SCAN predicts that NbO3Pb (space group Pm-3m, #221) has a N(E) within ~0.4 eV of EF of 0.405 states/eV per atom.

PBE+D3(BJ) gives a neutral native S interstitial in NbS2Se2W (space group P-6m2, #187) (24-site supercell) (remark: doubtful: the cells may differ in a second way, such as a distortion that only some of them made, so their differences needn't come from the stated change) a N(E) within ~0.4 eV of EF of 0.165 states/eV per atom.

GGA-PBEsol gives a neutral missing C atom (site 3 of 3) in C3Si5 (space group P1, #1) (32-site supercell) (remark: doubtful: it relaxed to a cell whose proportions differ from the given one's by over 8%) a N(E) within ~0.4 eV of EF of 0.136 states/eV per atom.

GGA-PBEsol predicts that AgAu4Sr (space group Cmmm, #65) has a N(E) within ~0.4 eV of EF of 0.339 states/eV per atom and an alloy formation enthalpy from the P6/mmm parent compounds SrAg5 and SrAu5 of -25.92 meV/atom.

rSCAN predicts that a Ga-on-Li substitution in LiZn3 (space group P6_3/mmc, #194) (1 out of 6) has a N(E) within ~0.4 eV of EF of 0.209 states/eV per atom.

RPBE gives Mn substituting for Ti in C14 Laves phase TiFe2 (space group P63/mmc) (8.33% Mn) (remark: doubtful) a N(E) within ~0.4 eV of EF of 1.081 states/eV per atom, a spin polarization ratio near the Fermi energy of -5.39 %, a total spin moment per cell of 33.14 μ_B and a largest local spin magnetic moment μ_spin of 3.198 μ_B.

r2SCAN meta-GGA gives CGe2Si (space group R3m, #160) a N(E) within ~0.4 eV of EF of 0.099 states/eV per atom.

LAK predicts that L12 TiZn3 (space group Pm-3m) has a N(E) within ~0.4 eV of EF of 0.629 states/eV per atom.

GGA-PBEsol predicts that an Al-on-Si substitution (3-fold site) in ordered Si0.5Sn0.5 (space group Ama2, #40) (1 out of 16) has a N(E) within ~0.4 eV of EF of 0.400 states/eV per atom.

PBEsol+D3(BJ)-ATM predicts that MoRh (space group R-3m, #166) (biaxially strained by -1% in the (0001) plane ({111} in cubic notation)) has a N(E) within ~0.4 eV of EF of 0.931 states/eV per atom.

vdW-DF-C09 predicts that a 2D sheet of S2Se2SnZr has a N(E) within ~0.4 eV of EF of 0.159 states/eV per atom.

SCAN gives a neutral Nb vacancy (site 2 of 2) in NbSiC2 (space group P3m1) (32-atom cell) a N(E) within ~0.4 eV of EF of 0.249 states/eV per atom.

r2SCAN meta-GGA predicts that C3Hf2Zr (space group P-3m1, #164) has a N(E) within ~0.4 eV of EF of 0.126 states/eV per atom.

DFT-LDA predicts that Nb substituting for Hf in HfTaS3Se (space group P3m1) (1 in 4) has a N(E) within ~0.4 eV of EF of 0.397 states/eV per atom.

r2SCAN+rVV10 predicts that S2Se2TaW (space group P3m1, #156) has a N(E) within ~0.4 eV of EF of 0.347 states/eV per atom.

TPSS gives Sn substituting for Hf in HfN (space group Fm-3m) (1 in 16) a N(E) within ~0.4 eV of EF of 0.294 states/eV per atom.